the SrNi₂In₂ (110) surface [No. 12] (11.4 Å thin film) was studied in r²SCAN+rVV10, where its surface formation energy equals 1.18 J/m^2.
Within PBEsol, the (101̄1) face of geikielite (magnesium titanium trioxide) (4.2 Å thin film) is found to have a surface formation energy of 1.18 J/m^2.
Within HSE06, the (110) surface of BaO6Br2 [C2/c] (12.3 Å film) is found to have a surface formation energy of 0.23 J/m^2.
The (110) surface of VRuCoGa [F-43m] (6.2 Å film) was studied in r2SCAN (remark: doubtful), where its surface formation energy equals 2.31 J/m^2.
The (001) surface of LaPb [I41/amd] (16.6 Å film) was studied in LDA (remark: doubtful: it includes the strain energy of another functional's geometry), where its surface formation energy equals 0.69 J/m^2.
Within MEAM (force field), the cobalt metal (0001) surface [No. 166] (6.7 Å thin film) is found to have a surface formation energy of 1.73 J/m^2. When Co (Fm-3m) is measured, the mean surface energy is 1.95 J/m² (solid-vapour, near melting point).
the D019 Ni₃In (0001) surface (8.3 Å thin film) was studied in r2SCAN, where its surface formation energy equals 1.61 J/m^2.
Within HISS+SOC, the CaMg₅Se₆ (010) surface [No. 12] (5.9 Å thin film) (remark: doubtful: it includes the strain energy of another functional's geometry) is found to have a surface formation energy of 1.01 J/m^2.
the 2H-copper aluminum dioxide (101̄0) surface (4.9 Å thin film) was studied in HSE06, where its surface formation energy equals 0.88 J/m^2.
Within PET-MAD-S 1.6 (machine-learned potential), the FrLiZnPo₂ (100) surface [No. 119] (4.6 Å thin film) is found to have a surface formation energy of 0.27 J/m^2.
Within vdW-DF3-opt1, the (010) surface of Ba2PtAs2 [C2/m] (4.3 Å film) (remark: doubtful: it includes the strain energy of another functional's geometry) is found to have a surface formation energy of 0.75 J/m^2.
Within r²SCAN+SOC, the scandium monoantimonide (112̄0) surface [No. 194] (10.2 Å thin film) (remark: doubtful: it includes the strain energy of another functional's geometry) is found to have a surface formation energy of 1.11 J/m^2.